With r2SCAN+rVV10, we obtain for a single W adatom on Ta(110) with 0.25 ML Pt substituted into the top layer (remark: not checked against measurements; the added element's arrangement is assumed) a hopping diffusion barrier in the easiest direction of 1.768 eV and a barrier for exchange with a surface atom of 1.215 eV. With RPBE, we obtain for a single Ge adatom on the Ni(100) surface (remark: the same calculation in r2SCAN+rVV10 missed its lab check on barriers) a hopping diffusion barrier in the easiest direction of 0.665 eV and a barrier for exchange with a surface atom of 0.929 eV. With RPBE, we obtain for an isolated Ti adatom on Co(0001) under 1.5% biaxial compressive strain (remark: not checked against measurements) a hopping diffusion barrier in the easiest direction of 0.171 eV. With rev-vdW-DF2, we obtain for a single H atom adsorbed on the distorted bare (100) surface of cubic TaN (remark: the same calculation in r2SCAN+rVV10 missed its lab check on barriers; a soft, vacancy-free slab, unlike the real crystal) a hopping diffusion barrier in the easiest direction of 0.669 eV and a hopping diffusion barrier in the second easiest direction of 0.734 eV. Calculations on a single Pt adatom on Mo(100) with GGA-PBEsol (remark: the same calculation in r2SCAN+rVV10 missed its lab check on barriers; a lower route may have been missed) yield a hopping diffusion barrier in the easiest direction of 1.044 eV and a hopping diffusion barrier in the second easiest direction of 1.088 eV. With r2SCAN+rVV10, we obtain for a single Zr adatom on the Re(0001) surface (remark: this method missed its lab check on barriers) a hopping diffusion barrier in the easiest direction of 0.246 eV. With GGA-PBEsol, we obtain for a single S adatom on the Al(111) surface (remark: the same calculation in r2SCAN+rVV10 missed its lab check on barriers) a hopping diffusion barrier in the easiest direction of 0.479 eV. Calculations on a single P adatom on bare Ti-terminated TiN(111) with r2SCAN+rVV10 (remark: this method missed its lab check on barriers; the program warned about an electronic state; the slab's magnetism may be an artefact) yield a hopping diffusion barrier in the easiest direction of 0.255 eV.